Calculations on a neutral Te vacancy (site 3 of 4) in NbW3Se4Te4 (space group P3m1) (36-atom cell, from the pure elements) with r2SCAN (remark: doubtful: it includes the strain energy of another functional's geometry) yield a defect formation energy of 1.56 eV.
Calculations on KAg2VO4 (space group I-42m) with HSE06 yield an energy of formation of -1.53 eV per atom.
With r2SCAN+D3(BJ)-ATM, we obtain for the (001) VNbO4 surface (space group I4_1/a, tetragonal) (12.6 Å thick film) a largest spin moment on one atom of 1.626 μB.
With r2SCAN, we obtain for MgTeO4 (space group F-43m, cubic) a lattice constant a of 8.572 Å, a density of 2.277 g/cm³, a mean distance to the nearest neighbour of 1.816 Å and a mean distance from Te to its 4 nearest neighbours of 1.795 Å.